- monoclinic indium tantalate: r²SCAN formation enthalpy -2.63 eV/atom